DFT results

[B3LYP-D4/C-PCM] the transition state in the aqueous cleavage of the Si-O bond of Si(CH3)3-OH (a cluster model of a low-k organosilicate) by water, 3 further explicit waters, in pure water, direct path with no adduct; at this point: Si-O forms, Si-O breaks and 4 H transfers: Si–O_LG distance (LG: leaving group) = 1.963 Å, abs(ν_imag) = 112 cm⁻¹, d(Si–O) of the forming bond = 2.115 Å, ∠(forming bond, bond to LG) = 171 °